First-principles data

optB86b-vdW gives a van der Waals stack of two oppositely oriented PtS2 monolayers in the AbC AcB arrangement (with -4% biaxial strain applied, stacking notation starts at the bottom, capitals mark anions) (remark: not checked against measurements; sensitive to the choice of valence shells) an interlayer spacing between the facing atomic planes of 2.941 Å.

rev-vdW-DF2 gives a parallel bilayer of MoS2 in AbA BcB stacking (sites lettered from the bottom, anions in capitals) (remark: not checked against measurements; sensitive to the choice of valence shells) an interlayer spacing between the facing atomic planes of 3.021 Å.

r2SCAN+rVV10 predicts that a parallel-stacked BN bilayer with the top-layer anions directly above the bottom-layer cations (under a normal load of 1 GPa, stacking sequence read from the bottom, uppercase = anion) (remark: not checked against measurements) has an interlayer spacing between the facing atomic planes of 3.209 Å, an electrostatic potential step (vacuum above minus below) of 142.0 mV, an interlayer shear mode of rigid layers of 41.0 cm-1, an interlayer breathing mode of rigid layers of 102.2 cm-1, a mean electrostatic potential at the upper layer's atoms minus the lower's of 138.6 mV and an electron transfer from the lower layer to the upper of -3.81 ×10¹² cm⁻².

DFT (LDA) predicts that an antiparallel bilayer of WSi2N4 on MoSi2N4 in AbBcBbA BaAcAaB stacking (stacking order: bottom → top, anions: uppercase, in-plane lattices: strained to match) (remark: not checked against measurements) has an interlayer spacing between the facing atomic planes of 2.853 Å, an electrostatic potential step (vacuum above minus below) of 0.6 mV, an interlayer shear mode of rigid layers of 23.2 cm-1 and an interlayer breathing mode of rigid layers of 29.2 cm-1.

optB86b-vdW gives a van der Waals stack of two oppositely oriented HfSe2 monolayers in the AbC AcB arrangement (with -4% biaxial strain applied, stacking notation starts at the bottom, capitals mark anions) (remark: not checked against measurements; rough, as the gap is nearly or fully closed; sensitive to the choice of valence shells) an interlayer spacing between the facing atomic planes of 3.107 Å.

optB86b-vdW predicts that an antiparallel bilayer of GaSe-type AlS on H-MoTe2 in AbA BaaB stacking (sites lettered from the bottom, anions in capitals, strained to a common lattice) (remark: not checked against measurements; sensitive to the choice of valence shells) has an interlayer spacing between the facing atomic planes of 3.361 Å.

DFT (LDA) predicts that a bilayer of H-MoSTe (S-Mo-Te from the bottom) on WSe2 in AbA BcB stacking (stacking order: bottom → top, anions: uppercase, in-plane lattices: strained to match) (remark: not checked against measurements) has an interlayer spacing between the facing atomic planes of 2.873 Å, an electrostatic potential step (vacuum above minus below) of 1184.4 mV, an interlayer shear mode of rigid layers of 20.9 cm-1 and an interlayer breathing mode of rigid layers of 30.6 cm-1.

rev-vdW-DF2 gives an AbA-BaB-stacked antiparallel bilayer with WS2 on top of MoS2 (stacking order: bottom → top, anions: uppercase, in-plane lattices: strained to match) (remark: not checked against measurements; sensitive to the choice of valence shells) an interlayer spacing between the facing atomic planes of 3.053 Å.

r2SCAN+rVV10 gives an antiparallel bilayer of GaSe in AbbA BaaB stacking (sites lettered from the bottom, anions in capitals) an interlayer spacing between the facing atomic planes of 3.331 Å, an interlayer shear mode of rigid layers of 12.6 cm-1 and an interlayer breathing mode of rigid layers of 24.9 cm-1.

rev-vdW-DF2 gives a van der Waals stack of two oppositely oriented PtSe2 monolayers in the AbC AcB arrangement (under a normal load of 2 GPa, stacking sequence read from the bottom, uppercase = anion) (remark: not checked against measurements; sensitive to the choice of valence shells) an interlayer spacing between the facing atomic planes of 2.597 Å.

DFT (LDA) gives a bilayer of α-In2Se3 (fourfold side up) on α-In2Se3 (fourfold side down) in AbBcA BaCcB stacking (at +2% biaxial strain, sites lettered from the bottom, anions in capitals) (remark: not checked against measurements) an interlayer spacing between the facing atomic planes of 2.734 Å, an electrostatic potential step (vacuum above minus below) of 43.0 mV, an interlayer shear mode of rigid layers of 14.7 cm-1, an interlayer breathing mode of rigid layers of 24.2 cm-1 and a mean electrostatic potential at the upper layer's atoms minus the lower's of 44.0 mV.

r2SCAN+rVV10 gives an antiparallel bilayer of ZrSe2 in AbC AcB stacking (at +2% biaxial strain, sites lettered from the bottom, anions in capitals) (remark: not checked against measurements) an interlayer spacing between the facing atomic planes of 3.163 Å, an electrostatic potential step (vacuum above minus below) of 48.1 mV, an interlayer shear mode of rigid layers of 13.4 cm-1, an interlayer breathing mode of rigid layers of 30.7 cm-1, a mean electrostatic potential at the upper layer's atoms minus the lower's of 39.8 mV and an electron transfer from the lower layer to the upper of -1.13 ×10¹² cm⁻².

optB86b-vdW gives a bilayer of GaSe-type In2SSe (Se-In-In-S from the bottom) on InSe in AbbA BccB stacking (stacking order: bottom → top, anions: uppercase, in-plane lattices: strained to match) (remark: not checked against measurements; sensitive to the choice of valence shells) an interlayer spacing between the facing atomic planes of 3.030 Å.

rev-vdW-DF2 gives a 0°-aligned WSe2/WSe2 bilayer (bottom layer AbA, top layer BcB) (stacking sequence read from the bottom up, capital letters denote anions) (remark: not checked against measurements; sensitive to the choice of valence shells) an interlayer spacing between the facing atomic planes of 3.184 Å.

rev-vdW-DF2 gives a 0°-aligned MoSe2/MoSe2 bilayer (bottom layer AbA, top layer BcB) (with -2% biaxial strain applied, stacking notation starts at the bottom, capitals mark anions) (remark: not checked against measurements; sensitive to the choice of valence shells) an interlayer spacing between the facing atomic planes of 3.195 Å.

optB86b-vdW gives monolayer SnS2 on monolayer GaSe in antiparallel AbbA BaC stacking (stacking order: bottom → top, anions: uppercase, in-plane lattices: strained to match) (remark: not checked against measurements; sensitive to the choice of valence shells) an interlayer spacing between the facing atomic planes of 3.095 Å.

optB86b-vdW gives bilayer H-MoTe2 at 0° twist with the stacking sequence AbA BcB (with -2% biaxial strain applied, stacking notation starts at the bottom, capitals mark anions) (remark: not checked against measurements; sensitive to the choice of valence shells) an interlayer spacing between the facing atomic planes of 3.496 Å.

r2SCAN+rVV10 gives AbBcBbA BcCaCcB-stacked bilayer WSi2N4 with parallel layer orientation (stacking sequence read from the bottom up, capital letters denote anions) an interlayer spacing between the facing atomic planes of 2.994 Å, an interlayer shear mode of rigid layers of 15.6 cm-1 and an interlayer breathing mode of rigid layers of 28.5 cm-1.

r2SCAN+rVV10 gives a bilayer of WSSe (S-W-Se from the bottom) on MoSSe (S-Mo-Se from the bottom) in AbA BcB stacking (stacking order: bottom → top, anions: uppercase, in-plane lattices: strained to match) (remark: not checked against measurements) an interlayer spacing between the facing atomic planes of 3.182 Å, an electrostatic potential step (vacuum above minus below) of 1360.4 mV, an interlayer shear mode of rigid layers of 17.4 cm-1, an interlayer breathing mode of rigid layers of 29.3 cm-1 and an electron transfer from the lower layer to the upper of 3.10 ×10¹² cm⁻².

optB86b-vdW predicts that monolayer PtS2 on monolayer GaS in antiparallel AbbA BaC stacking (stacking order: bottom → top, anions: uppercase, in-plane lattices: strained to match) (remark: not checked against measurements; sensitive to the choice of valence shells) has an interlayer spacing between the facing atomic planes of 3.074 Å.

rev-vdW-DF2 predicts that Janus MoSSe (S-Mo-Se from bottom to top) on monolayer WSe2 with AbA BaB stacking (stacking order: bottom → top, anions: uppercase, in-plane lattices: strained to match) (remark: not checked against measurements; sensitive to the choice of valence shells) has an interlayer spacing between the facing atomic planes of 3.090 Å.

optB86b-vdW predicts that an antiparallel bilayer of Bi2Se3 on InSe in AbbA BaCbA stacking (stacking order: bottom → top, anions: uppercase, in-plane lattices: strained to match) (remark: not checked against measurements; sensitive to the choice of valence shells) has an interlayer spacing between the facing atomic planes of 2.980 Å.

optB86b-vdW predicts that a van der Waals stack of two oppositely oriented SnS2 monolayers in the AbC AcB arrangement (stacking sequence read from the bottom up, capital letters denote anions) (remark: not checked against measurements; sensitive to the choice of valence shells) has an interlayer spacing between the facing atomic planes of 2.950 Å.

r2SCAN+rVV10 gives an antiparallel bilayer of InSe in AbbA BaaB stacking (stacking sequence read from the bottom up, capital letters denote anions) an interlayer spacing between the facing atomic planes of 3.165 Å, an interlayer shear mode of rigid layers of 12.1 cm-1 and an interlayer breathing mode of rigid layers of 23.5 cm-1.

r2SCAN+rVV10 gives a parallel bilayer of ZrSe2 on GaSe in AbbA BcA stacking (sites lettered from the bottom, anions in capitals, strained to a common lattice) (remark: not checked against measurements) an interlayer spacing between the facing atomic planes of 3.185 Å, an electrostatic potential step (vacuum above minus below) of -84.6 mV, an interlayer shear mode of rigid layers of 14.6 cm-1, an interlayer breathing mode of rigid layers of 28.7 cm-1 and an electron transfer from the lower layer to the upper of 2.15 ×10¹² cm⁻².

rev-vdW-DF2 predicts that a bilayer of MoSSe (Se-Mo-S from the bottom) on MoSSe (S-Mo-Se from the bottom) in AbA BcB stacking (sites lettered from the bottom, anions in capitals) (remark: not checked against measurements; sensitive to the choice of valence shells) has an interlayer spacing between the facing atomic planes of 3.212 Å.

r2SCAN+rVV10 predicts that a bilayer of α-In2Se3-type In2S3 (fourfold side down) in AbBcA BaAcB stacking (sites lettered from the bottom, anions in capitals) (remark: rough, as the gap is nearly or fully closed; a layer's own planes slip at some shifts, so it may keep its form only by symmetry) has an interlayer spacing between the facing atomic planes of 3.008 Å, an interlayer shear mode of rigid layers of 15.0 cm-1 and an interlayer breathing mode of rigid layers of 25.8 cm-1.

optB86b-vdW predicts that an antiparallel bilayer of GaSe-type AlTe on InSe in AbbA BaaB stacking (stacking order: bottom → top, anions: uppercase, in-plane lattices: strained to match) (remark: not checked against measurements; sensitive to the choice of valence shells) has an interlayer spacing between the facing atomic planes of 3.277 Å.

DFT (LDA) predicts that a van der Waals stack of two oppositely oriented SnSe2 monolayers in the AbC AcB arrangement (with -4% biaxial strain applied, stacking notation starts at the bottom, capitals mark anions) (remark: not checked against measurements) has an interlayer spacing between the facing atomic planes of 2.866 Å, an electrostatic potential step (vacuum above minus below) of 19.3 mV, an interlayer shear mode of rigid layers of 18.2 cm-1, an interlayer breathing mode of rigid layers of 28.8 cm-1 and a mean electrostatic potential at the upper layer's atoms minus the lower's of 27.7 mV.

optB86b-vdW predicts that a T-phase HfS2 homobilayer with parallel AA stacking (stacking sequence read from the bottom up, capital letters denote anions) (remark: not checked against measurements; sensitive to the choice of valence shells) has an interlayer spacing between the facing atomic planes of 2.954 Å.

r2SCAN+rVV10 predicts that a parallel bilayer of PtSe2 on HfS2 in AbC AbC stacking (sites lettered from the bottom, anions in capitals, strained to a common lattice) (remark: not checked against measurements) has an interlayer spacing between the facing atomic planes of 3.054 Å, an electrostatic potential step (vacuum above minus below) of -45.1 mV, an interlayer shear mode of rigid layers of 15.6 cm-1, an interlayer breathing mode of rigid layers of 27.1 cm-1 and an electron transfer from the lower layer to the upper of 1.38 ×10¹² cm⁻².

optB86b-vdW gives H-WSTe on WSe2 (bilayer, AbA BaB, Te-W-S bottom to top) (stacking order: bottom → top, anions: uppercase, in-plane lattices: strained to match) (remark: not checked against measurements; sensitive to the choice of valence shells) an interlayer spacing between the facing atomic planes of 3.325 Å.